- monoclinic ZrO2 (#14), (Ta_{Zr} + Ga_{Zr}) complex, charge -1, spin 1/2, about C1 symmetry, nucleus: O with 3 Zr at 2.14 to 2.25 Å and 1 Ta at 2.22 Å, 2.22 Å from the atom with the most spin: DD-PBE0 on HSE06 geometries ¹⁷O hyperfine coupling (Axx + Ayy + Azz)/3 3.00 MHz, anisotropic ¹⁷O hyperfine coupling constant b (A∥ = a + 2b) -2.15 MHz, quadrupolar coupling constant χ of oxygen-17 -1.52 MHz, site spin magnetisation (Voronoi-cell integration) 0.033 electrons
- monoclinic HfO2 (#14), (Ti_{Hf} + N_{O}) complex, charge +2, spin 1/2, on the O site with 3 Hf at a mean 2.08 Å, about C1 symmetry, nucleus: O with 1 Ti at 1.93 Å and 2 Hf at 2.13 to 2.20 Å, 2.46 Å from the atom with the most spin: r²SCAN on HSE06 geometries (remark: in a test radical the isotropic part was over 25% off the all-electron value) ¹⁷O hyperfine coupling (Axx + Ayy + Azz)/3 -15.5 MHz, anisotropic ¹⁷O hyperfine coupling constant b (A∥ = a + 2b) -10.2 MHz
- HfZrO4 (Pc), La on Zr's site next to N on O's site, polar orthorhombic phase, Hf and Zr in alternate (001) planes, charge +1, spin 1/2, on the O site with 2 Hf and 2 Zr at a mean 2.19 Å, about C1 symmetry, nucleus: O with 2 Zr at 2.01 to 2.24 Å and 1 Hf at 2.10 Å, 2.63 Å from the atom with the most spin: r²SCAN on HSE06 geometries (remark: in a test radical the isotropic part was over 25% off the all-electron value) ¹⁷O hyperfine coupling (Axx + Ayy + Azz)/3 -7.80 MHz, anisotropic ¹⁷O hyperfine coupling constant b (A∥ = a + 2b) -5.04 MHz
- hexagonal La2O3 (P-3m1), Co on La's site, charge 0, spin 2, about Cs symmetry, nucleus: O with 1 Co at 1.83 Å and 3 La at 2.54 to 2.61 Å, 1.83 Å from the atom with the most spin, mean of 2 alike: HSE06 ¹⁷O hyperfine coupling (Axx + Ayy + Azz)/3 -12.9 MHz, anisotropic ¹⁷O hyperfine coupling constant b (A∥ = a + 2b) -2.01 MHz, quadrupolar coupling constant χ of oxygen-17 -2.10 MHz, EFG asymmetry parameter η 0.19, site spin magnetisation (Voronoi-cell integration) 0.264 electrons, PAW-sphere s spin population of the atom 0.007 electrons
- α-quartz GeO2 (#152), Y_{Ge}, charge +2, spin 3/2, about C1 symmetry, nucleus: O with 2 Ge at 1.75 to 1.76 Å, 5.41 Å from the atom with the most spin: r²SCAN on HSE06 geometries (remark: a lower, rearranged state exists; a state with opposed spins is lower; the ground state is unsure; in a test radical the isotropic part was over 25% off the all-electron value) ¹⁷O hyperfine coupling (Axx + Ayy + Azz)/3 -6.07 MHz, anisotropic ¹⁷O hyperfine coupling constant b (A∥ = a + 2b) -2.02 MHz
- cubic Y2O3, (Hf_{Y} + F_{O}) complex, charge -1, spin 1/2, on the Y site with 6 O at a mean 2.28 Å, about C1 symmetry, nucleus: O with 4 Y at 2.22 to 2.30 Å, 4.07 Å from the atom with the most spin: DD-PBE0 on HSE06 geometries ¹⁷O hyperfine coupling (Axx + Ayy + Azz)/3 -17.8 MHz, anisotropic ¹⁷O hyperfine coupling constant b (A∥ = a + 2b) -3.88 MHz, quadrupolar coupling constant χ of oxygen-17 0.94 MHz, site spin magnetisation (Voronoi-cell integration) 0.071 electrons
- alpha-Al2O3 (R-3c), Ca on Al's site next to interstitial Cu, charge +1, spin 1/2, about C1 symmetry, nucleus: O with 1 Cu at 1.91 Å and 4 Al at 1.91 to 2.10 Å, 1.91 Å from the atom with the most spin: PBEsol on HSE06 geometries ¹⁷O hyperfine coupling (Axx + Ayy + Azz)/3 -32.1 MHz, anisotropic ¹⁷O hyperfine coupling constant b (A∥ = a + 2b) -17.8 MHz, quadrupolar coupling constant χ of oxygen-17 2.59 MHz, site spin magnetisation (Voronoi-cell integration) 0.102 electrons
- periclase (MgO), (Vac_{Mg} + F_{O}) complex, charge +2, spin 3/2, about C2v symmetry, nucleus: O with 6 Mg at 2.04 to 2.14 Å, 2.95 Å from the atom with the most spin, mean of 2 alike: HSE06 (remark: HSE06, which gave the structure, may spread the hole too far) ¹⁷O hyperfine coupling (Axx + Ayy + Azz)/3 -0.58 MHz, anisotropic ¹⁷O hyperfine coupling constant b (A∥ = a + 2b) -1.79 MHz, quadrupolar coupling constant χ of oxygen-17 -0.71 MHz, EFG asymmetry parameter η 0.50, site spin magnetisation (Voronoi-cell integration) 0.029 electrons, PAW-sphere s spin population of the atom 0.001 electrons
- wurtzite ZnO (#186), (Vac_{Zn} + Ag_{Zn}) complex, charge -2, spin 1/2, about Cs symmetry, nucleus: O with 3 Zn at 1.93 to 1.94 Å and 1 Ag at 2.39 Å, 2.39 Å from the atom with the most spin, mean of 2 alike: DD-PBE0 on HSE06 geometries ¹⁷O hyperfine coupling (Axx + Ayy + Azz)/3 -29.0 MHz, anisotropic ¹⁷O hyperfine coupling constant b (A∥ = a + 2b) -11.9 MHz, quadrupolar coupling constant χ of oxygen-17 1.28 MHz, site spin magnetisation (Voronoi-cell integration) 0.068 electrons
- β-Ga2O3 (#12), K_{Ga}, charge +1, spin 3/2, on the Ga site with 4 O at a mean 1.84 Å, about C1 symmetry, nucleus: O with 3 Ga at 1.86 to 1.99 Å, 5.31 Å from the atom with the most spin: r²SCAN on HSE06 geometries (remark: a lower, rearranged state exists; in a test radical the isotropic part was over 25% off the all-electron value) ¹⁷O hyperfine coupling (Axx + Ayy + Azz)/3 -18.1 MHz, anisotropic ¹⁷O hyperfine coupling constant b (A∥ = a + 2b) -17.4 MHz
- zircon-type HfSiO4, Bi_{Hf}, charge 0, spin 1/2, about D2d symmetry, nucleus: O with 1 Si at 1.63 Å, 1 Hf at 2.12 Å and 1 Bi at 2.35 Å, 2.35 Å from the atom with the most spin, mean of 4 alike: HSE06 ¹⁷O hyperfine coupling (Axx + Ayy + Azz)/3 -13.9 MHz, anisotropic ¹⁷O hyperfine coupling constant b (A∥ = a + 2b) -10.6 MHz, quadrupolar coupling constant χ of oxygen-17 3.26 MHz, EFG asymmetry parameter η 0.73, site spin magnetisation (Voronoi-cell integration) 0.061 electrons, PAW-sphere s spin population of the atom 0.002 electrons
- anatase TiO2 (I41/amd), Y on Ti's site next to Y on Ti's site, charge -1, spin 1/2, about C1 symmetry, nucleus: O with 3 Ti at 1.93 to 1.97 Å, 2.76 Å from the atom with the most spin, mean of 2 alike: PBEsol on HSE06 geometries ¹⁷O hyperfine coupling (Axx + Ayy + Azz)/3 -4.93 MHz, anisotropic ¹⁷O hyperfine coupling constant b (A∥ = a + 2b) -6.40 MHz, quadrupolar coupling constant χ of oxygen-17 -0.90 MHz, site spin magnetisation (Voronoi-cell integration) 0.039 electrons
- rutile SnO2 (P42/mnm), Nb on Sn's site next to a vacancy of Sn, charge -2, spin 1/2, about C1 symmetry, nucleus: O with 3 Sn at 2.07 to 2.08 Å, 2.62 Å from the atom with the most spin: HSE06 ¹⁷O hyperfine coupling (Axx + Ayy + Azz)/3 -13.1 MHz, anisotropic ¹⁷O hyperfine coupling constant b (A∥ = a + 2b) -12.0 MHz, quadrupolar coupling constant χ of oxygen-17 5.81 MHz, EFG asymmetry parameter η 0.09, site spin magnetisation (Voronoi-cell integration) 0.064 electrons, PAW-sphere s spin population of the atom 0.002 electrons
- alpha-quartz SiO2, (Zr_{Si} + Zr_{Si}) complex, charge -1, spin 1/2, about C1 symmetry, nucleus: O with 2 Si at 1.61 to 1.62 Å, 3.58 Å from the atom with the most spin: HSE06 (remark: a lower, rearranged state exists) ¹⁷O hyperfine coupling (Axx + Ayy + Azz)/3 -12.2 MHz, anisotropic ¹⁷O hyperfine coupling constant b (A∥ = a + 2b) -0.91 MHz, quadrupolar coupling constant χ of oxygen-17 -5.23 MHz, EFG asymmetry parameter η 0.28, site spin magnetisation (Voronoi-cell integration) 0.021 electrons, PAW-sphere s spin population of the atom 0.001 electrons